Q: What does r2SCAN+rVV10 give for a free-standing HfO₂ slab (parent phase: monoclinic P21/c, orientation: (1̄01), cation layers: 8) (HCl adsorbed on both faces, 1 per 35 Å² on each) (remark: not checked against measurements)?
A: The mean d(cation–Cl) for 1-coordinate Cl at the surface is 2.39 Å, the average partial charge (Bader) on surface Cl attached to 1 cation is -0.67 e, the ⟨M–O⟩ bond length of 3-coordinated surface O atoms is 2.09 Å, the ⟨q_Bader⟩ of surface O_3c is -1.30 e, the average M–OH bond length for surface OH coordinated to 2 cations is 2.17 Å and the average Bader charge per surface OH group with 2 cation neighbors is -0.67 e.

Q: What does DD-PBE0 on HSE06 geometries give for Hf on In's site next to a vacancy of Zn in InGaZnO4 (P2/m) (Ga and Zn ordered in rows, charge 0, spin 1/2, on the In site with 6 O at a mean 2.19 Å, about C1 symmetry, nucleus: O with 1 Hf at 2.00 Å and 2 In at 2.11 Å, 3.06 Å from the atom with the most spin) (remark: this charge is never the stable one; the sign means little, as η is near 1)?
A: The quadrupolar coupling constant χ of oxygen-17 is 3.28 MHz.

Task: estimate the PBEsol (partly with r2SCAN force constants) + T-matrix and Boltzmann transport result for a substitutional vanadium impurity at the In site in InP (1×10^20 uncharged defects per cm³, each with 2 unpaired electrons) (remark: the same calculation in r2SCAN missed its lab check; leaves out scattering by the defect's spin or reorientation).
Answer: drop in κ_lat at room temperature 47 % and Δ(1/κ) at room temperature 17 m K/kW

Q: What does rev-vdW-DF2 give for an ordered monolayer of the sulfonic acid C4H10O3S (R-SO3H → RSO3* + H*, R = butyl, H* on a surface anion) on bare monoclinic WO3(001) (1.84 molecules per nm², 1 per cell) (remark: protons moved, so the layer isn't quite the equation's product)?
A: The number of gauche defects in the chains is 0 per cell, the mean number of surface anchoring bonds is 1 per molecule and the bond distance between the adsorbate O and the surface W is 2.27 Å.

Q: What does HSE06 on r2SCAN geometries give for a Zn atom (bonded to 4 O; to 5 O without the defect; 2.59 Å from the defect) at an O vacancy (charge 0; the missing O was bonded to 1 In, 1 Ga and 2 Zn; nearest metals In at 1.4 Å, Zn at 1.8 Å, Zn at 2.6 Å, Ga at 3.0 Å and Ga at 3.6 Å) in amorphous oxide with a metal composition of In:Ga:Zn = 3:1:2 (remark: such values missed their lab check; a learned potential made the glass)?
A: The nuclear quadrupole coupling constant C_Q of ⁶⁷Zn is -12.7 MHz.

Task: estimate the r2SCAN+rVV10 result for the reaction O-H* + Hf(OiPr)4 → O-Hf(OiPr)3* + iPrOH (Hf(OiPr)4 = tetraisopropoxohafnium) at a full inhibitor layer of acetic acid (bound by AcOH + OH* → C2H3O2* + H2O; 3.4 per nm²), less one molecule per cell, on amorphous SiO₂ with 4.1 OH per 100 Å² of surface (1.45 nm² supercell) (remark: not checked against measurements; one patch of a glass that a learned potential made; the separated products may be too high; the slab has a lower form).
Answer: net reaction energy with reactants and products at infinite separation -0.85 eV

Task: estimate the detailed balance with unit sticking on rev-vdW-DF2 result for AlF₂I adspecies on the Al termination of Al₃Ti(110) (remark: this method missed its lab check on binding energies).
Answer: log10 k_des (s⁻¹) at 200 °C -6.0, log10 k_des (s⁻¹) at 300 °C -2.0 and log10 k_des (s⁻¹) at 400 °C 0.9

Q: What does r²SCAN give for an O atom (bonded to 1 In and 2 Zn; 3.26 Å from the defect) at an O vacancy (charge +2; the missing O was bonded to 1 In and 3 Zn; nearest metals Zn at 2.0 Å, Zn at 2.0 Å, Zn at 2.3 Å, In at 2.7 Å and In at 3.3 Å) in a-In-Zn-O (cation ratio In:Zn = 2:1) (remark: not checked against measurements; a learned potential made the glass; without the cell's charged background, about 0.2 eV higher per unit of positive charge; with the core hole its sign may differ)?
A: The initial-state O 1s core-level binding energy shift relative to the O average in the defect-free film is 0.03 eV and the initial-state O 1s core-level binding energy shift relative to the same atom in the defect-free structure is 0.44 eV.